{"compound": "LuSbO₄", "space_group": "C2/c", "method": "r²SCAN", "remark": "doubtful: two programs disagree under PBEsol", "hole eff. mass (directional harmonic avg.) [m₀]": 3.303}
{"compound": "MgCd₂HgTe₄", "space_group": "I4̄2m", "method": "GGA-PBEsol", "hole eff. mass (directional harmonic avg.) [m₀]": 0.165, "G_VRH [GPa]": 13.34, "Hill-averaged Young's modulus [GPa]": 36.00, "stiffness matrix element C11 [GPa]": 50.37, "stiffness matrix element C12 [GPa]": 34.46}